Cu4Zn3 (space group R-3) was studied in r²SCAN, where its imaginary part of the dielectric constant due to interband transitions at 0.5 eV equals 10, its imaginary part of the dielectric constant due to interband transitions at 0.75 eV equals 3.1, its imaginary part of the dielectric constant due to interband transitions at 1 eV equals 1.6, its imaginary part of the dielectric constant due to interband transitions at 1.25 eV equals 1.0, its imaginary part of the dielectric constant due to interband transitions at 1.5 eV equals 0.79 and its imaginary part of the dielectric constant due to interband transitions at 2 eV equals 0.64. Within r²SCAN, CaPd2Si (space group #62) is found to have an imaginary part of the dielectric constant due to interband transitions at 0.5 eV of 47, an imaginary part of the dielectric constant due to interband transitions at 0.75 eV of 34, an imaginary part of the dielectric constant due to interband transitions at 1 eV of 25, an imaginary part of the dielectric constant due to interband transitions at 1.25 eV of 18, an imaginary part of the dielectric constant due to interband transitions at 1.5 eV of 16 and an imaginary part of the dielectric constant due to interband transitions at 2 eV of 16. Within r²SCAN, SrLaAuSn (space group #216) is found to have an imaginary part of the dielectric constant due to interband transitions at 3 eV of 6.6 and an imaginary part of the dielectric constant due to interband transitions at 5 eV of 6.1. Sc3AgAl3Si2 (space group P-62m) was studied in r²SCAN, where its imaginary part of the dielectric constant due to interband transitions at 0.5 eV equals 44, its imaginary part of the dielectric constant due to interband transitions at 0.75 eV equals 29, its imaginary part of the dielectric constant due to interband transitions at 1 eV equals 33, its imaginary part of the dielectric constant due to interband transitions at 1.25 eV equals 26, its imaginary part of the dielectric constant due to interband transitions at 1.5 eV equals 25 and its imaginary part of the dielectric constant due to interband transitions at 2 eV equals 22. MgRh2PdB (space group #123) was studied in r²SCAN, where its imaginary part of the dielectric constant due to interband transitions at 0.5 eV equals 28, its imaginary part of the dielectric constant due to interband transitions at 0.75 eV equals 19, its imaginary part of the dielectric constant due to interband transitions at 1 eV equals 22, its imaginary part of the dielectric constant due to interband transitions at 1.25 eV equals 31, its imaginary part of the dielectric constant due to interband transitions at 1.5 eV equals 34 and its imaginary part of the dielectric constant due to interband transitions at 2 eV equals 24. CaCu3Ga2 (space group #191) was studied in r²SCAN, where its imaginary part of the dielectric constant due to interband transitions at 3 eV equals 8.9 and its imaginary part of the dielectric constant due to interband transitions at 5 eV equals 6.7. Within r²SCAN, Mg2Pd2Sn (space group Immm) is found to have an imaginary part of the dielectric constant due to interband transitions at 3 eV of 12 and an imaginary part of the dielectric constant due to interband transitions at 5 eV of 5.4. Sc4TaRu5 (space group P4/mmm) was studied in r²SCAN, where its imaginary part of the dielectric constant due to interband transitions at 3 eV equals 16 and its imaginary part of the dielectric constant due to interband transitions at 5 eV equals 14. LaRh2B2C (space group #139) was studied in r²SCAN, where its imaginary part of the dielectric constant due to interband transitions at 3 eV equals 14 and its imaginary part of the dielectric constant due to interband transitions at 5 eV equals 5.1. TaVRuGa (space group #216) was studied in r²SCAN, where its imaginary part of the dielectric constant due to interband transitions at 3 eV equals 26 and its imaginary part of the dielectric constant due to interband transitions at 5 eV equals 13. CaZr4Se8 (space group #166) was studied in r²SCAN+rVV10, where its imaginary part of the dielectric constant due to interband transitions at 3 eV equals 3.5 and its imaginary part of the dielectric constant due to interband transitions at 5 eV equals 8.8. Within r²SCAN, PuRuAsH2 (space group #63) is found to have an imaginary part of the dielectric constant due to interband transitions at 3 eV of 9.4 and an imaginary part of the dielectric constant due to interband transitions at 5 eV of 10.